* NiAuSn2Bi4 (C2/m): PET-MAD, harmonic, on a structure that the potential relaxed and DFT didn't lowest zone-center optical phonon frequency (MLIP, imaginary shown as negative) 3 cm^-1, ML-potential frequency of the top Gamma-point phonon excluding the LO shift 238 cm^-1, lowest phonon frequency at cell-doubling wavevectors from a machine-learning potential (negative if imaginary) 1 cm^-1, most negative phonon frequency (MLIP, 0 if no imaginary modes) 0 cm^-1, upper limit of the phonon spectrum predicted by an ML potential 239 cm^-1, MLIP-predicted mean phonon wavenumber 96 cm^-1
* CaFe4C3 (P4/mmm): r2SCAN G 56 GPa, Young's modulus 146 GPa
* LiGd4H3Cl8 (Pm): r2SCAN bulk modulus K 29 GPa
* HfMoO5 (Pnma): r2SCAN+rVV10 heat of formation -2.78 eV per atom
* Cu3PSe2S2 (Pmn2_1), light: 638, lifetime: 1, gap: HSE06, bands: semilocal: a photovoltaic cell's simulation (drift-diffusion, with HSE06's gap and AMSET on r2SCAN's bands) monochromatic cell efficiency η at 638 nm 46.1 %, open-circuit photovoltage under laser excitation at 638 nm 1.11 V, short-circuit current per unit incident power under 638 nm laser illumination 493 mA/W, FF under 638 nm laser irradiation 84 %
* BaLa2SnTe2 (C2/c): r2SCAN density 5.70 g/cm3, decomposition energy ΔEd (compound minus competing phases) 92 meV/atom, E_coh 4.52 eV per atom, total DOS at the Fermi energy 0.05 per eV per atom
* CuRhO3 (P-1): r2SCAN+U+rVV10 density 6.85 g/cm3, decomposition energy ΔEd (compound minus competing phases) 120 meV/atom
* Sc3Co2Pd4Sn3 (I4/mmm): LDA V/N 15.7 Å³/atom
* Al2NbVTe6 (P3m1): r2SCAN+rVV10 V/N 28.8 Å³/atom
* Cu10W8O29 (C2/m), gap: HSE06, wavelength: 589, thickness: 500: r2SCAN with independent particles and HSE06's gap variation of the optical absorption onset with polarisation 0.60 eV, absorption coefficient at 589 nm 3.23 per μm, maximum theoretical power conversion efficiency (PCE) of a solar absorber layer 500 nm thick 22.7 %, ion-clamped dielectric constant within the independent-particle approximation (IPA) 5.79
* Pd6Sn2Ge (P-62m): r2SCAN density 10.66 g/cm3, decomposition energy ΔEd (compound minus competing phases) -18 meV/atom, E_coh 4.44 eV per atom, total DOS at the Fermi energy 0.20 per eV per atom
* Cr5B4 (P4/m): r2SCAN max. atomic moment 1.21 μB, spontaneous magnetization 0.34 T, modulus of the electron spin polarization P(EF) 64 %